formula & space group & system & functional & remark & result \\
\hline
Ru$_2$PtGa$_4$ & I4/mmm, #139 & Ir on the Pt site, substituted fraction x = 1/4 & LDA & - & N(E) within ~0.4 eV of E$_F$ 0.391 states/eV per atom \\
ZrCrB & P4/nmm & - & HSE03 & - & N(E) within ~0.4 eV of E$_F$ 0.527 states/eV per atom \\
Sc$_2$WRh$_9$ & P4/mmm, #123 & - & HSE06 & - & N(E) within ~0.4 eV of E$_F$ 0.563 states/eV per atom \\
Rh$_2$ZnIn$_5$ & P4$_2$/m, #84 & neutral missing In atom (2-fold site), periodic cell with 32 atoms & r2SCAN & - & N(E) within ~0.4 eV of E$_F$ 0.342 states/eV per atom \\
MgPt$_2$ & I4$_1$/amd, #141 & neutral Pt antisite on the Mg site, periodic cell with 24 atoms & PBEsol & - & N(E) within ~0.4 eV of E$_F$ 0.569 states/eV per atom \\
MoGe2O6 & C2/c & - & LDA & doubtful: the run may have ended in a false, metastable or unconverged electronic or spin state & N(E) within ~0.4 eV of E$_F$ 0.657 states/eV per atom; largest local magnetic moment (spin contribution) 0.001 μB \\
HfSeTe & P1, #1 & neutral missing Hf atom (site 1 of 5), periodic cell with 30 atoms & rVV10 & doubtful: it relaxed to a cell whose proportions differ from the given one's by over 8% & N(E) within ~0.4 eV of E$_F$ 0.317 states/eV per atom \\
Zr$_2$Nb & P4/nmm, #129 & - & HSE06 & - & N(E) within ~0.4 eV of E$_F$ 1.142 states/eV per atom \\
ordered Ti$_3$Mo$_{0.5}$W$_{1.5}$Rh & I4mm, #107 & - & LDA & - & N(E) within ~0.4 eV of E$_F$ 0.994 states/eV per atom \\
Fe$_9$CoPt$_2$ & P4/mmm, #123 & - & r2SCAN & - & N(E) within ~0.4 eV of E$_F$ 0.519 states/eV per atom; spin polarisation of the electronic states near the Fermi level -51.32 %; largest local magnetic moment (spin contribution) 3.010 μB \\
Au5Ag & Amm2 & neutral O interstitial, 36-atom cell & LDA & - & N(E) within ~0.4 eV of E$_F$ 0.297 states/eV per atom \\
SnS & Amm2, #38 & - & optB88-vdW & - & N(E) within ~0.4 eV of E$_F$ 0.062 states/eV per atom \\
Ni2AuSn4 & R-3m & - & HSE12 & - & N(E) within ~0.4 eV of E$_F$ 0.277 states/eV per atom \\
Mg3Ga13 & Amm2 & neutral Ga vacancy (site 1 of 7), 32-atom cell & r2SCAN+rVV10 & - & N(E) within ~0.4 eV of E$_F$ 0.365 states/eV per atom \\
CaGeN & P4/nmm, #129 & - & TPSS & - & N(E) within ~0.4 eV of E$_F$ 0.169 states/eV per atom \\
FeZnSnO$_4$ & Imma, #74 & Nb on the Sn site, substituted fraction x = 1/4 & PBEsol & - & N(E) within ~0.4 eV of E$_F$ 0.235 states/eV per atom; spin polarisation of the electronic states near the Fermi level -89.35 %; total spin moment m$_s$ of the cell 15.11 μB; largest local magnetic moment (spin contribution) 3.430 μB \\
LaRh$_2$PtB & P2/m, #10 & - & r2SCAN & - & N(E) within ~0.4 eV of E$_F$ 0.231 states/eV per atom \\
LaAg$_3$Al$_2$ & P6/mmm, #191 & Au on the Ag site, 5.56% Au doping & PBEsol & - & N(E) within ~0.4 eV of E$_F$ 0.572 states/eV per atom \\
Ra$_2$CuPoO$_6$ & Fm$\bar{3}$m, #225 & - & HSE06 & - & N(E) within ~0.4 eV of E$_F$ 0.213 states/eV per atom \\
ordered Sn$_{0.5}$Ge$_{0.5}$In$_2$Se$_4$ & R3m, #160 & - & HSE06 & - & N(E) within ~0.4 eV of E$_F$ 0.177 states/eV per atom \\
HfTaSSe$_3$ & P3m1, #156 & neutral S interstitial, periodic cell with 24 atoms & HSEsol & doubtful: the average over energy may be far from the value at the Fermi level itself, and can even change the other way & N(E) within ~0.4 eV of E$_F$ 0.105 states/eV per atom \\
TaWCr4 & F-43m & - & r2SCAN+rVV10 & - & N(E) within ~0.4 eV of E$_F$ 1.157 states/eV per atom \\
Hf$_3$Te$_2$ & I4/mmm, #139 & I on the Te site, substituted fraction x = 1/10 & r2SCAN & - & N(E) within ~0.4 eV of E$_F$ 0.502 states/eV per atom \\
TiV$_2$Ir & F$\bar{4}$3m, #216 & - & HISS & - & N(E) within ~0.4 eV of E$_F$ 0.687 states/eV per atom \\